Simulation summary

r2SCAN+rVV10 predicts that Janus monolayer PbSnTe2 of SnS type with Sn–Te in the top sublayer and Pb–Te in the bottom sublayer (single-domain polarization reversal in a frozen cell, reaction coordinate s = path length in all-atom coordinates) (remark: not checked against measurements) has a cation off-centring along the armchair axis at path coordinate s = 0.36 Å of -0.10 Å, a cation off-centring along the armchair axis at path coordinate s = 0.41 Å of -0.13 Å and a cation off-centring along the armchair axis at path coordinate s = 0.46 Å of -0.15 Å.